When rhombohedral ZrP2Se6 (R3) is calculated with r²SCAN+rVV10, the ΔH_f is -0.59 eV atom⁻¹. We ran HSE06+D3 on Lu2CCl2 (R-3m) and found that its ΔH_f is -1.79 eV atom⁻¹.